Calculated properties

| Formula | System | Functional | Remark | Result |
|---|---|---|---|---|
| InAlP2:Si (P-4m2, 12.5% of In sites, [Si] = 1.4×10²¹ cm⁻³) | ordered alloy phase, periodic dopants in the neutral charge state, undoped r2SCAN lattice vectors, spin-orbit effects omitted | TASK on r²SCAN geometries | not checked against measurements | energy of the electron valley a fraction 0.21 from Γ toward Z, referenced to the CBM, undoped host 0.108 eV; Δ energy of the conduction valley 0.21 of the way from Γ to Z above the CBM, doped vs. undoped 0.014 eV; energy of the R-point conduction-band valley above the conduction-band minimum (undoped host) 0.102 eV; Δ energy of the R conduction valley above the CBM, doped vs. undoped -0.040 eV |
| InAlP2:Te (space group P-4m2) with Te substituting 6.25% of P, [Te_P] = 1.4×10²¹ cm⁻³ | ordered alloy phase, periodic dopants in the neutral charge state, undoped r2SCAN lattice vectors, spin-orbit effects omitted | LAK on r²SCAN geometries | not checked against measurements | energy of the electron valley a fraction 0.21 from Γ toward Z, referenced to the CBM, undoped host 0.137 eV; Δ energy of the conduction valley 0.21 of the way from Γ to Z above the CBM, doped vs. undoped 0.042 eV; energy of the R-point conduction-band valley above the conduction-band minimum (undoped host) 0.324 eV; Δ energy of the R conduction valley above the CBM, doped vs. undoped 0.045 eV |
| InAlP2 (P-4m2) with C on 12.5% of the Al sites (1.4×10²¹ cm⁻³) | ordered alloy, periodic array of neutral dopants, at the undoped r2SCAN lattice, site symmetry m, no spin-orbit coupling | HSE06 on r²SCAN geometries | not checked against measurements; another form is close in energy, and other methods may prefer it | energy of the electron valley a fraction 0.21 from Γ toward Z, referenced to the CBM, undoped host 0.136 eV; energy of the R-point conduction-band valley above the conduction-band minimum (undoped host) 0.327 eV |